Simulation summary

| formula | symmetry | case | theory | result |
|---|---|---|---|---|
| Ni2AuSi | P4/mmm | on the lattice of Ni2AuGa | DFT (LDA) | theoretical band gap 0.00 eV |
| fct iron platinum | - | - | EAM (force field) | lowest optical phonon at the zone centre (negative if imaginary) 160.7 cm⁻¹ |